First-principles data

hybrid DFT (HSE06) predicts that zirconium substituting for molybdenum next to one hydrogen adatom in free-standing monolayer 2H-MoSe2 has a preferred charge state when the Fermi level lies at the middle of the band gap of -1 e, an upper end of the range of stable charges of 0.00 e and a lowest stable charge state of -1 e.
hybrid DFT (HSE06) predicts that a vacancy of Sn beside an adatom of H in free-standing monolayer 1T-SnS2 has a preferred charge state when the Fermi level lies at the middle of the band gap of 1 e, an upper end of the range of stable charges of 1 e and a lowest stable charge state of -1 e.
r²SCAN+rVV10 gives a freestanding 2H-phase WSe2 monolayer with one W atom replaced by Ta under 4% in-plane biaxial tension a preferred charge state when the Fermi level lies at the middle of the band gap of -1 e.
rev-vdW-DF2 with HSE06 band edges predicts that Au(i) in ordered Mg0.5Zn0.5O (Pmc2_1, no. 26) (ordered compound, μi set to the pure elements) (remark: a lower state may be missing; not checked against measurements) has a favoured charge state with the Fermi energy at the middle of the band gap of 1 e.
rev-vdW-DF2 gives an adatom of Pd on free-standing monolayer 1T-ZrSe2 a preferred charge state when the Fermi level lies at the middle of the band gap of 0.00 e.